3R-MoS2 [R3m]
functional: GW (G0W0@PBE)
computed band gap: 1.13 eV

FeB-type TiSi, (001) in-plane biaxial strain of +3.6%, no out-of-plane cell relaxation
functional: r2SCAN meta-GGA
remark: doubtful
density of states within about 0.2 eV of the Fermi level: 0.304 states/eV per atom

In3AlO6 [R3], +1.6% biaxial strain in the (0001) plane
functional: DFT-LDA
strain normal to the (0001) plane: -1.504 %

AlBN2 [#160], (0001)-plane biaxial strain: -1%
functional: DFT (PBE)
electron effective mass: 0.43 electron masses

Cd8SSeTe6 [#25]
functional: PET-OMAD-S (machine-learned potential)
remark: without LO-TO splitting
highest zone-center phonon: 259 cm⁻¹

CdZnSSe [#156], (11-20)-plane biaxial strain: +1.5%
functional: DFT-LDA
hole mass (harmonic mean over directions): 0.260 m_e
energy relative to the unstrained cell: 3.209 meV/atom
mean in-plane stress, positive in tension: 1.635 GPa

GeSc2SeTe3, 2D sheet
functional: rSCAN
formation energy: -1.10 eV per atom

CuPt-ordered GaAlAs2 [R3m]
functional: DFT (PBEsol)
remark: without LO-TO splitting
highest zone-center phonon: 358 cm⁻¹